monoclinic LuPdAu3 [Cm, No. 8] was studied in DFT-HSE06 (remark: doubtful: it includes the strain energy of another functional's geometry), where its energy of mixing from LuPd4 and LuAu4 in the I4/m structure equals -32.34 meV/atom.